We ran r2SCAN molecular dynamics on one impact of a neutral 12 eV H atom on bare silicon (100) with p(2×2) dimer buckling (incident along the normal, aimed at a point 0.1 Å from the middle of the widest gap between the top atoms, on a line that passes 2.00 Å from Si 1.4 Å below the top and 0.10 Å from Si 2.7 Å below the top, slab at 0 K, depths below the host's highest atom, negative above it) (remark: one trajectory, not a mean) and found that its PE gain (t = 7.9 fs) is -0.13 eV, its PE gain (t = 9.2 fs) is -0.43 eV, its PE gain (t = 12 fs) is -0.16 eV, its PE gain (t = 13.4 fs) is -0.11 eV, its PE gain (t = 14.8 fs) is 0.05 eV and its PE gain (t = 17.7 fs) is 0.60 eV.